{"compound": "BiO(NO3)", "space_group": "Aem2", "method": "r2SCAN+rVV10", "elastic constant (C11) [GPa]": 44.7, "elastic constant (C12) [GPa]": 33.2, "elastic constant (C13) [GPa]": 22.6, "elastic constant (C22) [GPa]": 108, "elastic constant (C23) [GPa]": 23.4, "elastic constant (C33) [GPa]": 86.7}
{"compound": "Hf3C2S", "space_group": "P63/mmc, hexagonal", "method": "DFT (r2SCAN)", "absorption of a small sphere in water (400 to 700 nm) [μm²/μm³]": 21, "absorption of a small sphere in water (700 to 1350 nm) [μm²/μm³]": 6.2}
{"compound": "KPuTeCl2", "space_group": "Cmcm", "method": "r2SCAN+rVV10", "nearest neighbours (Pu–Cl) [Å]": 2.68, "nearest neighbours (K–Cl) [Å]": 3.13, "nearest neighbours (Pu–Te) [Å]": 3.14}
{"compound": "SrVOSe2", "space_group": "C2/m, monoclinic", "method": "DFT (r2SCAN)", "states at the Fermi level [per eV per atom]": 0.28}
{"compound": "MgAl10O16", "space_group": "R3m", "method": "r2SCAN + spin-orbit coupling", "valence spin splitting [meV]": 0.00, "conduction spin splitting [meV]": 0.00}
{"compound": "MgMnSe2", "space_group": "Pna21", "method": "hybrid DFT (HSE06)", "theoretical band gap [eV]": 3.53}
{"compound": "TiCrB4", "space_group": "Immm, orthorhombic", "method": "DFT (r2SCAN)", "width of hyperbolic range [eV]": 0.00, "mean interband ε2 from 800 to 2500 nm": 35}
{"compound": "CdGaF5·7H2O", "space_group": "P-1, triclinic", "method": "r2SCAN+rVV10 shifted to the HSE06 gap", "onset of direct absorption at 1 per μm [eV]": 6.90, "theoretical onset above band gap [eV]": 0.26, "onset of direct absorption at 10 per μm [eV]": 8.57, "direct absorption at 589 nm [per μm]": 0.00, "efficiency of an ideal solar cell 0.5 μm thick by direct absorption [%]": 0.0}
{"compound": "Bi6CdO4(PO4)4", "space_group": "P-1, triclinic", "method": "DFT (r2SCAN)", "mean Bader basin volume (Bi) [Å³]": 18.2, "mean Bader basin volume (Cd) [Å³]": 14.3, "mean Bader basin volume (P) [Å³]": 2.8, "mean Bader basin volume (O) [Å³]": 14.1}
{"compound": "Zr3CuZn2", "space_group": "P4/mmm, tetragonal", "method": "DFT (r2SCAN)", "elastic constant (C11) [GPa]": 140, "elastic constant (C12) [GPa]": 97.4, "elastic constant (C13) [GPa]": 107, "elastic constant (C33) [GPa]": 140, "elastic constant (C44) [GPa]": 54.6, "elastic constant (C66) [GPa]": 43.3}
{"compound": "Na2AgSbCl8", "space_group": "P2/m", "method": "r2SCAN+rVV10", "formation energy [eV/atom]": -1.23}
{"compound": "Mg4PdAu5", "space_group": "P4/mmm, tetragonal", "method": "DFT (r2SCAN)", "permittivity at 633 nm (ε1)": -20, "permittivity at 633 nm (ε2)": 13}
{"compound": "BaAgCd2F8", "space_group": "P-1", "method": "DFT (r2SCAN)", "hole mass (at 19° from the normal to the bc plane) [m_e]": 28}
{"compound": "Hf9Mo4As", "space_group": "P63/mmc, hexagonal", "method": "DFT (r2SCAN)", "remark": "metallic, and in good metals electrons carry most of the heat", "bulk over shear modulus": 2.28, "longitudinal sound speed [km/s]": 4.33, "transverse sound speed [km/s]": 2.28, "mean sound speed [km/s]": 2.55, "Debye temperature [K]": 279, "minimum lattice thermal conductivity [W/(m K)]": 0.67}
{"compound": "YV6Sn2Ge4", "space_group": "P6/mmm, hexagonal", "method": "DFT (r2SCAN)", "volume [Å³/atom]": 16.5}
{"compound": "FrCaAsO4", "space_group": "P21/m, monoclinic", "method": "DFT (r2SCAN)", "volume [Å³/atom]": 19.2}